{"formula": "ordered Mg₀.₄Zn₀.₆S", "sg": "R3m", "xc": "GGA-PBE", "hole conductivity effective mass (directional harmonic mean) [mₑ]": 0.522}
{"formula": "HfPtS₂Se₂", "sg": "Pm", "case": "[010], [100] shear strain component = +4.5%", "xc": "PBE+D3(BJ)", "hole conductivity effective mass (directional harmonic mean) [mₑ]": 0.588, "strain energy [meV atom⁻¹]": 1.966, "stress in shear [GPa]": 0.658}
{"formula": "CdBiS₂Cl", "sg": "Pnma", "case": "(100) plane strained biaxially by -3%, remaining dimensions unchanged", "xc": "GGA-PBE", "hole conductivity effective mass (directional harmonic mean) [mₑ]": 4.787, "strain energy [meV atom⁻¹]": 13.99, "mean biaxial stress (tension positive) [GPa]": -3.329}
{"formula": "Pb2BiTaO6", "sg": "R-3", "xc": "LDA", "remark": "doubtful", "hole conductivity effective mass (directional harmonic mean) [mₑ]": 0.495}
{"formula": "Cu3BrI2", "sg": "Cm", "case": "Cm order", "xc": "vdW-DF", "hole conductivity effective mass (directional harmonic mean) [mₑ]": 0.595, "G_VRH [GPa]": 6.94, "VRH-averaged elastic modulus E [GPa]": 19.62, "maximum zone-centre vibrational frequency of the computational cell [cm^-1]": 151.7, "energy difference ΔE with respect to the Imm2 ordered configuration [meV atom⁻¹]": 2.708}
{"formula": "InGa₅Se₄S₂", "sg": "Cm", "case": "(100) plane strained biaxially by +3.6%, remaining dimensions unchanged", "xc": "PBE+D3", "hole conductivity effective mass (directional harmonic mean) [mₑ]": 0.225}
{"formula": "Al₂Ga₂P₂AsSb", "sg": "Cm", "case": "(100) plane strained biaxially by -1.5%, remaining dimensions unchanged", "xc": "GGA-PBEsol", "hole conductivity effective mass (directional harmonic mean) [mₑ]": 0.199, "strain energy [meV atom⁻¹]": 6.071, "mean biaxial stress (tension positive) [GPa]": -2.824}
{"formula": "ScPb2SbO6", "sg": "Fm-3m", "xc": "AM05", "remark": "doubtful", "hole conductivity effective mass (directional harmonic mean) [mₑ]": 0.828}
{"formula": "3R-MoSe₂", "sg": "R3m", "case": "(0001) plane strained biaxially by +0.75%", "xc": "PBE+D3(BJ)", "hole conductivity effective mass (directional harmonic mean) [mₑ]": 0.830, "strain energy [meV atom⁻¹]": 1.376, "mean biaxial stress (tension positive) [GPa]": 1.594, "experimental value": "MoSe2 (phase not stated): hole mass = 0.75 m_e (monolayer, spin-resolved, heavier of two spin-split valence bands)"}
{"formula": "ordered Sn₀.₅Si₀.₅O₂", "sg": "P3̄m1", "xc": "GGA-PBEsol", "remark": "doubtful", "hole conductivity effective mass (directional harmonic mean) [mₑ]": 2.381}
{"formula": "In₂GaAlSe₆", "sg": "Cm", "xc": "PBE+D3", "hole conductivity effective mass (directional harmonic mean) [mₑ]": 0.766}
{"formula": "InGaAlP₃", "sg": "Imm2", "xc": "MS2", "hole conductivity effective mass (directional harmonic mean) [mₑ]": 0.269}
{"formula": "Sc₂InAlN₄", "sg": "P2/m", "xc": "WC", "remark": "doubtful", "hole conductivity effective mass (directional harmonic mean) [mₑ]": 0.687}
{"formula": "SiGe3O8", "sg": "C2", "case": "+2% uniaxial strain along [100]", "xc": "r²SCAN", "hole conductivity effective mass (directional harmonic mean) [mₑ]": 2.767, "strain energy [meV atom⁻¹]": 0.717, "uniaxial tensile stress (negative in compression) [GPa]": 0.808}
{"formula": "ordered Al₀.₇₅In₀.₂₅P", "sg": "P4̄3m", "case": "(001) plane strained biaxially by +1%", "xc": "LDA", "hole conductivity effective mass (directional harmonic mean) [mₑ]": 0.358, "strain energy [meV atom⁻¹]": 1.517, "mean biaxial stress (tension positive) [GPa]": 1.157}
{"formula": "LiYPCl", "sg": "R3m", "case": "(0001) plane strained biaxially by +2.25%", "xc": "LDA", "hole conductivity effective mass (directional harmonic mean) [mₑ]": 2.727}